Computed values

Compound; System; Theory; Remark; Result
TiN(001)/a-HfO2/TiN(001) (+5.2 O/nm²); "N atom (bonded to 5 Ti at 2.01 to 2.12 Å; 3.0 Å from the defect's centre; 2.2 Å into the electrode from the electrode's outer plane) at F on N's site (in the electrode's outer plane) in a stack"; DFT (r2SCAN); "one small model of the interface; the stack has a lower, rebuilt form; includes a wider rearrangement of the stack; atoms move off their sites"; ground-state Bader charge of N -1.69 e
hydroxylated (-111) face of monoclinic-phase ZrO2 bearing 4.5 bridging OH groups per square nanometer; "N atom (in C9H24N3Zr; bonded to 2 C and Zr) of the adsorbed product of the step O-H* + Zr(NEtMe)4 → O-Zr(NEtMe)3* + HNEtMe, at a coverage of 0.75/nm²"; r2SCAN on r2SCAN+rVV10 geometries; the product may have lower forms; "ground-state Bader charge of N -1.30 e; Bader charge of N with the core hole (hole charge included) -1.22 e; adsorbate Bader electron gain in the core-hole state (overstates charge transfer) 0.21"
clean monoclinic HfO2(-111) slab; N atom (bonded to N) of intact adsorbed N2O, at a coverage of 0.76/nm²; r2SCAN on r2SCAN+rVV10 geometries; -; ground-state Bader charge of N 0.49 e
AlN(0001) with its top Al layer fully capped by NH2 and NH3 in a 3:1 ratio; "surface N atom (bonded to 2 H and Al, and to Al of the adsorbate; donating an H bond to N; level with the adsorbate-free surface's top heavy atom; one of 3 alike) beside intact adsorbed AlCl3, at a coverage of 1.00/nm²"; r2SCAN on r2SCAN+rVV10 geometries; the slab has an unscreened polarization field; "ground-state Bader charge of N -1.67 e; Bader charge of N with the core hole (hole charge included) -1.47 e"
(0001) face of beta-Si3N4 bearing 6.0 NH2 and 6.0 NH species per square nanometre; "N atom (in H6HfN3; bonded to 2 H and Hf; accepting an H bond from N; one of 3 alike) of the adsorbed product of the step N-HfCl(NH2)2* + NH3 → N-Hf(NH2)3* + HCl (earlier: HfCl4 binds at N-H and loses Cl as HCl, then NH3 replaces the grafted group's Cl with NH2, releasing HCl (twice)), at a coverage of 0.67/nm²"; r2SCAN on r2SCAN+rVV10 geometries; the product may have lower forms; "ground-state Bader charge of N -1.38 e; Bader charge of N with the core hole (hole charge included) -1.26 e; adsorbate Bader electron gain in the core-hole state (overstates charge transfer) 0.21; spread of the N 1s initial-state shifts across like atoms (highest minus lowest) 0.13 eV"
amorphous SiO2 with 4.1 OH per nm²; "N atom (in C5H15N2Si; bonded to 2 C and Si) of the adsorbed product of the step O-H* + SiMe2(NMe2)2 → O-SiMe(NMe2)2* + CH4, coverage 0.69 per nm²"; r2SCAN on r2SCAN+rVV10 geometries; "one small patch, and a learned potential made the glass; the surface is metastable, as it has a lower form; the product may have lower forms"; "ground-state Bader charge of N -1.59 e; Bader charge of N with the core hole (hole charge included) -1.34 e; adsorbate Bader electron gain in the core-hole state (overstates charge transfer) 0.08"
bare C54-TiSi2(001); N atom (bonded to 3 F, and to Ti of the surface) of intact adsorbed NF3, coverage 0.64 per nm²; r2SCAN on r2SCAN+rVV10 geometries; "the thin slab distorts; the surface is metastable, as it has a lower form; at best metastable, as a reacted form is lower"; "ground-state Bader charge of N 0.76 e; Bader charge of N with the core hole (hole charge included) 0.27 e; adsorbate Bader electron gain in the core-hole state (overstates charge transfer) 1.12"
gallium nitride; Sn-H pair (Sn_{Ga}–H_{i}), defect charge of 0; DFT (r2SCAN); -; "Bader atomic charge at a single N site (distance to defect centre: 2.0 Å) -1.60 e; mean Bader charge per atom for 2 N atoms lying 2.1 Å from the defect center -1.61 e; mean Bader charge per atom for 2 Ga atoms lying 2.4 Å from the defect center 1.64 e; mean Bader charge per atom for 2 Ga atoms lying 2.8 Å from the defect center 1.61 e; mean Bader charge per atom for 3 N atoms lying 2.9 Å from the defect center -1.60 e; Bader atomic charge at a single N site (distance to defect centre: 3.0 Å) -1.60 e"